Computed values

| formula | system | functional | remark | ETS − E(DB⁰) − E(H2, gas) [eV] | energy of the reaction-path end point relative to the neutral dangling bond and H2 at infinite separation [eV] |
|---|---|---|---|---|---|
| a Ge dangling bond (backed by three Ge) near the interface of GeO2 on Ge(111) | 1.0 Å into the Ge from interface 1, total charge 0, reaction: Ge• + H2 → Ge-H + H | r2SCAN | one path at one site in one model; the released atom ends up bonded, not free; may include a change elsewhere in the stack; not checked against measurements | 1.38 | 0.51 |